Within DFT (r2SCAN), tetragonal Ag3Ni4W (space group I4/mmm) (in the unit cell of WPt4Ag3) is found to have a calculated band-gap energy of 0.00 eV.
Within BEEF-vdW, Cd3Mg2Se3TeS (space group Cm) is found to have a calculated band-gap energy of 0.95 eV.
monoclinic Au3La2Pd2 (space group C2/m) was studied in DFT (PBEsol), where its ΔH_f equals -0.76 eV atom⁻¹.
Rh5GaP (space group P4/mmm) was studied in r2SCAN+rVV10, where its DOS near E_F (about ±0.2 eV) equals 0.673 states/eV per atom.
Within HSE12s, MgCd5Se3Te3 (space group Pm) is found to have a calculated band-gap energy of 1.38 eV.
Within optB88-vdW, hexagonal BrHOPb (space group P6_3mc) is found to have a volume per atom of 20.7 Å³/atom.
cubic AuPd (space group Fd-3m) was studied in WC (remark: doubtful: it includes the strain energy of another functional's geometry), where its relative energy vs. R-3m ordering equals -1.164 meV atom⁻¹.
cubic BaHfO6SrV (space group F-43m) was studied in DFT (LDA), where its DOS near E_F (about ±0.2 eV) equals 0.358 states/eV per atom, its spin polarization P close to the Fermi level equals 82.90 % and its largest atomic spin magnetic moment equals 0.713 μB.
Within DFT (LDA), monoclinic Fe2MnPd2Pt (space group C2/m) (in the unit cell of MnFe2PtNi2) is found to have a DOS near E_F (about ±0.2 eV) of 1.234 states/eV per atom, a spin polarization P close to the Fermi level of 31.99 % and a largest atomic spin magnetic moment of 2.604 μB.
monoclinic Cu2FrHgS2 (space group C2/m) was studied in BEEF-vdW, where its volume per atom equals 32.0 Å³/atom.
Within DFT (PBEsol), monoclinic Ba2GeO4 (space group P2_1/c) (in the unit cell of Sr2GeO4) is found to have an electron effective mass of 0.45 m_0.
Within MS-B86bl, rock-salt SnP (space group Fm-3m) is found to have a DOS near E_F (about ±0.2 eV) of 0.317 states/eV per atom and a mean carrier speed at the Fermi energy of 14.02 10⁵ m/s.
Within DFT (r2SCAN), rhombohedral Li2NaRh3S6 (space group R-3) is found to have a hole eff. mass (directional harmonic avg.) of 1.329 m_0.
TiNb2Cu (space group P4mm) was studied in DFT (r2SCAN), where its unit-cell parameter a equals 3.290 Å, its c-axis length equals 5.981 Å, its calculated density equals 7.625 g cm⁻³ and its average nearest-neighbor distance equals 2.754 Å.
trigonal Hf2Se3Te3Zr (space group P3m1) was studied in rev-vdW-DF2, where its volume per atom equals 27.3 Å³/atom.
Within DFT (LDA), trigonal Pb4Se5Sn2Te (space group P3m1) (under +1.2% shear between [1-100] and [11-20]) is found to have an energy relative to the unstrained structure of 0.451 meV atom⁻¹ and a σ_shear of 0.422 GPa.
Within DFT (PBEsol), Ca3WO6 (space group P21/c) (+2.4% uniaxial strain along [100]) is found to have a strong-absorption edge at α = 10 × 10⁴ cm⁻¹ of 3.593 eV, a R(589 nm) of 16.46 %, a refractive index n (λ = 589 nm) of 2.365, an imaginary refractive index (589 nm) of 0.000, a refractive index n (λ = 193 nm) of 1.977 and an imaginary refractive index (193 nm) of 0.313.
monoclinic C2HgN2Se2 (space group C2/m) was studied in GLLB-SC, where its hole eff. mass (directional harmonic avg.) equals 1.239 m_0.
Co2NiPd3 (space group P3m1) (on the lattice of Co2NiCu3) was studied in DFT (LDA), where its DOS near E_F (about ±0.2 eV) equals 0.998 states/eV per atom, its spin polarization P close to the Fermi level equals -57.21 % and its largest atomic spin magnetic moment equals 1.763 μB.
Within PBEsol+SOC, tetragonal CrIn2Ir2NiTi2 (space group P-4m2) is found to have a DOS near E_F (about ±0.2 eV) of 0.586 states/eV per atom, a largest atomic spin magnetic moment of 1.734 μB and a maximum on-site orbital magnetic moment (absolute value) of 0.034 μB.
monoclinic C3HClO3 (space group P2_1/c) was studied in rVV10, where its isotropic shear modulus μ (Hill approximation) equals 4.69 GPa, its Hill-averaged Young's modulus equals 12.35 GPa and its Voigt-Reuss-Hill Poisson ratio ν_VRH equals 0.318.
Within MACE-MPA-0 (machine-learned potential), Ir2PbGa2 (space group P63/mmc) (remark: without LO-TO splitting) is found to have a highest optical phonon frequency at Γ of 176 cm^-1.
SrTa2O6 (space group P-31m) (+1.2% biaxial strain in the (10-10) plane) was studied in HSE06+BSE, where its binding energy of the first direct exciton equals 1.137 eV, its E_X (lowest bright state) equals 4.925 eV and its index of refraction n at a wavelength of 589 nm accounting for electron-hole attraction equals 2.087.
tetragonal CoPt5 (space group P4/mmm) was studied in DFT (PBEsol) (remark: doubtful), where its E_MAE (easy axis > 0) equals 0.144 meV atom⁻¹ and its uniaxial magnetocrystalline anisotropy constant K_u (positive for easy axis) equals 1.611 MJ/m³.